Compound, Space group, System, Method, Surface energy [J/m2]
(110) zinc-blende aluminum phosphide surface, -, 5.8 Å thick layer, PBEsol, 1.06
NaLiGa2Te4, I-4, "(100) surface, 13.5 Å film", SevenNet-l3i5 (machine-learned potential), 0.28